Computed values

LiCo3Fe3Ge4 in R3m (+0.5% biaxial strain in the (11-20) plane) was studied in PBE, where its DOS near E$_{F}$ (about ±0.4 eV) equals 0.851 states/eV per atom, its degree of spin polarisation around E$_{F}$ equals -36.25 %, its largest local spin magnetic moment μ$_{spin}$ equals 1.917 Bohr magnetons, its E(ε) − E(0) equals 0.567 meV atom⁻¹ and its direction-averaged in-plane stress σ$_{ip}$ (positive for tension) equals 1.429 GPa.